Relaxed structures from a DFT study of these cases:
- cleavage on the (100) plane of ScN (Fm-3m)
- the (100) surface of ScN (Fm-3m); cut between atomic planes 2.25 Å apart, with Sc and N outermost on both sides

They can include metastable forms, forms that only their symmetry keeps from distorting, and reference structures, such as a clean host or a free molecule. Many lattices were held, and may come from another functional. Learned potentials proposed many of the starting structures, and made any amorphous part.

The crystal (ScN), relaxed in r2SCAN with the lattice free:
{"group": "Fm-3m", "cell": {"a": 4.497}, "sites": [["N", "4b", 0, 0, 0.5], ["Sc", "4a", 0, 0, 0]]}

A slab (7 N and 7 Sc atoms), relaxed in r2SCAN with the first 2 atoms held:
14
Lattice="3.1801 0 0 0 3.1801 0 0 0 26" pbc="T T F"
Sc 0 0 12.996
N 1.59 1.59 12.996
N 3.171 0.003 6.308
Sc 1.598 1.594 6.313
Sc 0.001 0.002 8.497
N 1.595 1.594 8.491
Sc 1.592 1.591 10.749
N 3.18 0.002 10.751
Sc 1.588 1.589 15.243
N 0.001 3.178 15.242
N 1.586 1.587 17.502
Sc 3.179 3.179 17.495
Sc 1.582 1.587 19.68
N 0.009 3.177 19.685

The crystal (ScN), relaxed in PBEsol with the lattice free:
{"group": "Fm-3m", "cell": {"a": 4.467}, "sites": [["N", "4b", 0, 0, 0.5], ["Sc", "4a", 0, 0, 0]]}
